Calculations on the aqueous half-reaction [Cu(CHN4)(H2O)4]⁺ + e⁻ ⇌ [Cu(CHN4)(H2O)2] + 2 H2O (ligand, in any protonation state: tetrazolate) with LC-ωPBE-D3(BJ)/SMD//B3LYP-D4 with no outer waters and a literature proton hydration energy (remark: the same calculation in ωB97M-V/SMD missed its lab check; the method's mean absolute error on like measurements is 0.44 V; a structure keeps a stray imaginary mode) yield a standard reduction potential vs. SHE of 0.74 V.
With transition-state theory on RPBE//r²SCAN+rVV10, we obtain for the reaction O-H* + O-Zr(NEtMe)3* → (O)2Zr(NEtMe)2* + HNEtMe (later ligand exchange; following O-H* + Zr(NEtMe)4 → O-Zr(NEtMe)3* + HNEtMe; the grafted Zr is bonded to one O of the surface) on a-SiO<sub>2</sub> surface, OH coverage 4.1 nm⁻² (1.45 nm² slab cell) (remark: r2SCAN+rVV10 missed its lab check on barriers; may be largely strain; one patch of a glass that a learned potential made) a common logarithm of the reaction rate constant over the barrier (s⁻¹) at T = 100 °C of 10.6, a common logarithm of the reaction rate constant over the barrier (s⁻¹) at T = 200 °C of 11.1, a common logarithm of the reaction rate constant over the barrier (s⁻¹) at T = 300 °C of 11.4 and a common logarithm of the reaction rate constant over the barrier (s⁻¹) at T = 400 °C of 11.7.
With r²SCAN+rVV10//rev-vdW-DF2, we obtain for SiClI2 adsorbed on Co/Si-terminated CoSi(100) (remark: the same calculation in rev-vdW-DF2 missed its lab check; the slab's lower magnetic state isn't used) a formation energy ΔE<sub>f</sub> with respect to gaseous HCl, SiH<sub>4</sub>, HI and H<sub>2</sub> of -4.82 eV.
Calculations on CO<sub>2</sub>* decomposition into CO* and O* on iridium (111) precovered with 5.8 CO nm⁻² (simulation cell of 1.03 nm² in the surface plane) with harmonic transition-state theory on RPBE//rev-vdW-DF2 yield a log10 k<sub>fwd</sub> (s⁻¹) at 200 °C of -4.1, a log10 k<sub>fwd</sub> (s⁻¹) at 300 °C of -1.6, a log10 k<sub>fwd</sub> (s⁻¹) at 400 °C of 0.2, a log10 of the reverse rate coefficient in s⁻¹ per surface site at 300 °C, for unit coverages of the reacting species of 1.7 and a base-10 logarithm of the reaction probability per incident gas molecule at 300 °C, if not blocked by the layer of -16.3.
With r²SCAN ΔSCF on HSE06 geometries, we obtain for a Si atom (bonded to 3 O at 1.61 to 1.63 Å and 1 N at 1.72 Å; 0.9 Å into the amorphous SiO2 from the interface) in a stack of nitrided SiO<sub>2</sub>/Si(001) (remark: atoms' shifts narrowly missed their lab check; one small model of the interface; the frozen core made Si's shifts 12% too large in test molecules; includes this model's interface dipole) a Si 2p core-electron binding energy shift (ΔCEBE), with the average inside the silicon set to zero of 3.59 eV.
With r2SCAN, we obtain for an In atom (bonded to 5 O; 3.94 Å from the defect) at interstitial H (charge +1; as a hydroxyl; nearest metals In at 2.6 Å, In at 2.7 Å, In at 2.8 Å, Ga at 2.9 Å and In at 3.5 Å) in In-Ga-O in the amorphous phase (In:Ga at. ratio 3:1) (remark: such values missed their lab check, which had only other elements; a learned potential made the glass) a ¹¹⁵In C_Q of -154 MHz and a quadrupole asymmetry parameter η of 0.58.
With r2SCAN, we obtain for Mn substituting for Al at the (111) coherent twin boundary in cubic aluminum (Al) (Fm-3m, #225) a d<sub>min</sub>(Mn–X) at the site nearest the fault plane, X = any neighboring atom of 2.785 Å, a nearest-neighbor distance of Mn far from the fault of 2.779 Å and a relaxation volume Ω<sub>rel</sub> in the bulk-like region distant from the fault of -3.9 Å3.
With HSE06 on r²SCAN+rVV10 geometries, we obtain for the polar Pca2₁ phase of HfO<sub>2</sub> with 6.25 cat.% Sn (zero stress, single Hf<sub>30</sub>Sn<sub>2</sub>O<sub>64</sub> SQS, homogeneous polarization switching via Pbcm, O ions crossing the cation planes) (remark: not checked against measurements) a ferroelectric switching energy barrier of 197.7 meV per formula unit.
Calculations on an N atom (in H8NSi3; bonded to 3 Si, and to Zn of the surface) of reacted trisilylamine (split into H8NSi3 (on O and Zn) and H (on Ga)) on clean surface of InGaZnO<sub>4</sub> in the amorphous phase (adsorbed at an areal density of 0.86/nm²) with HSE06 ΔSCF on r²SCAN+rVV10 geometries (remark: its lab check passed, but had no case like this; one small patch, and a learned potential made the glass; other products may be lower) yield an E<sub>B</sub>(N 1s) (adsorbate-free surface E<sub>vac</sub> = 0, calibrated to one experimental line) of 404.73 eV.
With r²SCAN+rVV10, we obtain for the reaction O-H* + HfCp2Me2 → O-Hf(C5H5)2Me* + CH4 (HfCp2Me2 = bis(cyclopentadienyl)dimethylhafnium) at a full inhibitor layer of bis(dimethylamino)dimethylsilane (bound by SiMe2(NMe2)2 + H* → SiC4H12N* + C2H7N; 1.7 per nm²), less one molecule per cell, on amorphous HfO2 with 6.7 OH per nm² (1.19 nm² cell) (remark: one patch of a glass that a learned potential made) an interatomic distance between the reacting hydrogen and carbon atoms at the transition state of 1.36 Å, an interatomic distance between the reacting hafnium and oxygen atoms at the transition state of 2.69 Å, an interatomic distance between the reacting oxygen and hydrogen atoms at the transition state of 1.27 Å and an interatomic distance between the reacting hafnium and carbon atoms at the transition state of 2.47 Å.
With r²SCAN on HSE06 geometries, we obtain for a carbon–silicon divacancy in 3C-silicon carbide (3C polytype, charge 0, spin 1, about C3v symmetry, nucleus: Si with 4 C at 1.88 to 1.89 Å, 4.72 Å from the atom with the most spin, mean of 3 alike) a spin density integrated over the atom's Voronoi cell of -0.001 electrons.
Calculations on the gas-phase dissociation AlMe2(CF3) → AlMe2 + CF3 with ωB97M-V//ωB97X-D3(BJ) (remark: not checked against measurements) yield an energy required to break the bond at T = 0 K of 3.70 eV.
With HSE06 ΔSCF on r²SCAN geometries, we obtain for N substituting for O next to interstitial Ga in monoclinic gallium oxide (charge +2, on the Ga site with 4 O at 1.84 to 1.87 Å and the O site with 3 Ga at 1.84 to 1.94 Å, atom: N with 4 Ga at 1.81 to 1.98 Å, part of the defect) (remark: such values missed their lab check) a N 1s core-level shift with respect to N_O in the -1 charge state of 2.12 eV.
Calculations on the reaction Ru(PhEt)(chd)* → Ru(PhEt)* + chd* on Ru(0001) (PhEt: ethylbenzene, chd: 1,3-cyclohexadiene) with rev-vdW-DF2 (remark: this method puts whole depositions too far uphill) yield a surface reaction energy ΔE, each adsorbate in its own cell of -2.22 eV.
With r²SCAN on r²SCAN+rVV10 geometries, we obtain for intact adsorbed SiH2Cl2 on Si(100)-(2×1) with every dimer capped by one NH<sub>2</sub> and one H, the NH<sub>2</sub> groups aligned on one side of the row (adsorbed at an areal density of 0.85/nm²) (remark: at best metastable, as a reacted form is lower) a vacuum level (VL) shift due to the adsorbate, referenced to the adsorbate-free surface of 0.64 eV.
With r²SCAN+rVV10, we obtain for a single Mo adatom on W(110), with half a layer of O in threefold hollows (2×1) (remark: this method missed its lab check on barriers; the adatom is metastable, as it's lower once it enters or rearranges the surface; it may sink or react before it hops) an adatom migration barrier for hopping in the most favourable direction of 0.945 eV and an E<sub>d</sub> (hopping, second easiest direction) of 1.599 eV.
With r²SCAN+rVV10, we obtain for the short-circuited TiN(111)/wz-Al<sub>0.67</sub>Sc<sub>0.33</sub>N(0001)/TiN(111) heterostructure with each electrode terminated by its Ti plane (8 cation planes thick, ordered alloy with zigzag chains of the rarer cation, rock-salt TiN strained to fit the film, abrupt single-domain model, with 1 N added for each outermost cation at its top interface, polarized away from the top interface) (remark: not checked against measurements; the electrode is strained by up to 5.6%; an electrode reconstructed) a change in conduction band offset at the top electrode relative to the stoichiometric interface of 1.34 eV.
With HISS + transition-state theory with a kT/h prefactor, we obtain for near-interface oxygen vacancy in a-SiO<sub>2</sub>/a-InGaZnO<sub>4</sub>, structural model 2 (1.8 Å into the amorphous SiO2 from interface 1, total charge +1, reaction: among the atoms of Si-H-Si, a step that breaks In-O, In-O, Zn-O, O-Si and Si-H and forms In-O, In-O, Si-Si and O-H) (remark: one path at one site in one model; a more direct path may be much lower; more than one step, with one saddle converged; the products have a lower arrangement; not checked against measurements) a base-10 logarithm of the reverse rate constant (s⁻¹) including zero-point energy at 125 °C of -7.4 and a base-10 logarithm of the reverse rate constant (s⁻¹) including zero-point energy at 400 °C of 1.1.
With ωB97X-D3(BJ), we obtain for gaseous GeMe3 (name: trimethylgermanium) a Hirshfeld charge of the germanium atom of 0.28 e, a sum of Hirshfeld atomic charges within each CH3 ligand of -0.09 e, a spin population (Hirshfeld) of the germanium atom of 0.74 and a Hirshfeld N<sub>α</sub> − N<sub>β</sub> for each methyl ligand of 0.09.
With rev-vdW-DF2, we obtain for Al(CH<sub>2</sub>CHCH<sub>2</sub>)(C<sub>2</sub>H<sub>5</sub>)<sub>2</sub> adsorbed on the Al/Co-terminated CoAl(110) surface (remark: a bond is so stretched that an adsorbate may be little more than its pieces) a ΔE<sub>ZPE</sub>,ads of -0.02 eV, a Bader charge on the adsorbate (net) of -0.07 e, an adsorbate-induced work function change, one adsorbate per 0.91 nm² of -0.45 eV and a highest harmonic wavenumber of the adsorbate of 3048 cm⁻¹.
With binary-encounter-Bethe (BEB) theory on Hartree-Fock orbitals with an ωB97M-V threshold, we obtain for gaseous TaCl5(PH3) (name: pentachloro(phosphine)tantalum) (remark: not checked against measurements; Hartree-Fock's electronic state may differ from DFT's) a 100 eV total electron ionisation (EI) cross-section of 22.0 Å², a 200 eV total electron ionisation (EI) cross-section of 17.1 Å², a 500 eV total electron ionisation (EI) cross-section of 9.85 Å² and a 1000 eV total electron ionisation (EI) cross-section of 5.92 Å².
Calculations on TiO<sub>2</sub> (anatase, 8 f.u.) with Ti partially replaced by 1 Ga and 1 V (most stable configuration found, cell and ions fully relaxed, P-42m symmetry, ideal anatase axes (a ≤ b)) with LDA (remark: the same calculation in r2SCAN+rVV10 missed its lab check) yield a soft phonon frequency for polarization along a of 245 cm⁻¹, a soft-mode wavenumber along b of 245 cm⁻¹, a soft-mode frequency (E ∥ c) of 319 cm⁻¹, a soft-mode fraction of the ionic dielectric constant along a of 0.51, a ratio of the soft-mode dielectric strength to the ionic permittivity along b of 0.51 and a proportion of the ionic dielectric response along c arising from the soft phonon of 0.36.
With detailed balance with unit sticking on rev-vdW-DF2, we obtain for C<sub>2</sub>H<sub>4</sub> adsorbed on the Al/Ni-terminated NiAl(110) surface (remark: this method missed its lab check on binding energies) a log10 of the thermal desorption rate constant k<sub>des</sub> in s⁻¹ at 200 °C of 11.4, a log10 of the thermal desorption rate constant k<sub>des</sub> in s⁻¹ at 300 °C of 12.1 and a log10 of the thermal desorption rate constant k<sub>des</sub> in s⁻¹ at 400 °C of 12.6.
Calculations on an extra Mo atom in hydrogenated amorphous silicon carbonitride (SiCN:H) with 39% H (charge +1, mean over cells) with r2SCAN (remark: the glass is a bond-switching model) yield a Bader net charge q<sub>B</sub> of Mo at the initial site of the migration path of 1.00 e, a total magnetization at the starting point of the migration path of 1.5 Bohr magnetons, a closest-atom distance from Mo at the starting site for migration of 1.73 Å and a lattice strain energy of the amorphous network before the migration jump of 4.83 eV.
Calculations on orthorhombic Pd<sub>2</sub>YSi (Pnma, #62) (structure relaxed with r2SCAN, axes chosen so that a > b > c) with r2SCAN yield an average carrier speed at the Fermi level of 3.59 ×10⁵ m/s.
With LAK on r²SCAN geometries, we obtain for an O atom (bonded to 4 In; 2.76 Å from the defect) at interstitial H (charge -1; as a hydroxyl; nearest metals In at 2.4 Å, In at 2.5 Å, In at 2.6 Å, In at 2.8 Å and In at 3.1 Å) in In<sub>2</sub>O<sub>3</sub> with an amorphous structure (remark: such values missed their lab check; a learned potential made the glass; the structure isn't a minimum in HSE06; metals trap two of the electrons, and in HSE06 such forms are almost never as stable as charge +1; includes a lasting rearrangement of the glass) a ¹⁷O quadrupolar coupling constant C_Q of 5.22 MHz.
Calculations on hexagonal Cu<sub>5</sub>Ca (P6/mmm, #191) (no grain boundaries, completely diffuse surface scattering, orientation average) with PBEsol + a Boltzmann size-effect model (remark: not checked against measurements; its bulk resistivity comes from a calculation that missed its lab check) yield a resistivity of a 5 nm wide square wire at 295 K of 25.6 uOhm cm, a resistivity of a 10 nm wide square wire at 295 K of 15.5 uOhm cm, a resistivity of a 20 nm wide square wire at 295 K of 10.4 uOhm cm and a resistivity of a 50 nm wide square wire at 295 K of 7.26 uOhm cm.
With r2SCAN, we obtain for H_i defect in amorphous In-Ga-Zn oxide, cation ratio In:Ga:Zn = 1:3:2 (q = -1, hydroxyl site: O coordinated by Zn (1.96 Å), Zn (2.03 Å), In (2.56 Å), next O 2.16 Å away from H) (remark: a learned potential made the glass; this method's wavenumbers just missed their lab check) a harmonic ν(O-H) of 3560 cm⁻¹, an O–H bond distance of 0.974 Å and a QTAIM charge of H of 0.57 e.
With PBEsol ΔSCF on HSE06 geometries, we obtain for an O atom (bonded to 2 Hf at 1.92 to 1.95 Å with an angle of 159°; 2.7 Å from the defect's centre; 0.7 Å into the monoclinic HfO2 from the interface) at an O vacancy with added 2 H (charge 0; 1.2 Å into the monoclinic HfO2 from the interface) in a stack of monoclinic-phase (001) HfO<sub>2</sub> on top of a-SiO<sub>2</sub> (remark: atoms' shifts narrowly missed their lab check; one small model of the interface) a ΔBE of O 1s (reference: mean line inside monoclinic HfO<sub>2</sub>, defect absent) of -0.45 eV, an initial-state binding-energy shift ΔE<sub>init</sub> of O 1s w.r.t. the interior average of pristine monoclinic-phase HfO<sub>2</sub> of -0.47 eV and a final-state term of ΔE<sub>B</sub>(O 1s) relative to the mean E<sub>B</sub> inside defect-free monoclinic HfO<sub>2</sub> of 0.02 eV.
Calculations on a free-standing (0001) film of 6 cation layers cut from hexagonal (P-3m1) La2O3 (indexed with a = 3.9 Å, b = 3.9 Å, c = 6.1 Å, no adsorbates) with r²SCAN+rVV10 (remark: not checked against measurements; the k-mesh can miss a band edge) yield an E<sub>vac</sub> − E<sub>CBM</sub>(bulk) averaged over both faces of 1.41 eV.
Calculations on an O atom (bonded to 1 In, 1 Ga and 1 Zn; 3.73 Å from the defect) at an O vacancy holding one H (charge -1; as H on metal; the missing O was bonded to 1 Ga and 2 Zn; nearest metals Ga at 1.5 Å, Zn at 1.7 Å, Zn at 1.8 Å, Zn at 2.7 Å and Ga at 3.3 Å) in amorphous multicomponent oxide with In, Ga and Zn cations in a mole ratio of 1:3:6 with HSE06 on r²SCAN geometries (remark: such values missed their lab check; a learned potential made the glass; metals trap two of the electrons, and in HSE06 such forms are almost never as stable as charge +1) yield a ¹⁷O quadrupolar coupling constant C_Q of 5.04 MHz.
Calculations on orthorhombic AlLu<sub>2</sub>Si<sub>2</sub> (Immm, #71) (r2SCAN-relaxed structure, a < b < c) with HSE06 + Boltzmann transport with a constant mean free path (remark: not checked against measurements) yield a transverse Lorentz-force magnetoresistance Δρ/ρ (mean over three axes, B × MFP = 100 T nm) of 1.3 %, a transverse Lorentz-force magnetoresistance Δρ/ρ (mean over three axes, B × MFP = 1000 T nm) of 37 %, an orbital Δρ<sub>∥</sub>/ρ<sub>0</sub> averaged over three axes at Bℓ = 100 T·nm of 0.56 % and an orbital Δρ<sub>∥</sub>/ρ<sub>0</sub> averaged over three axes at Bℓ = 1000 T·nm of 13 %.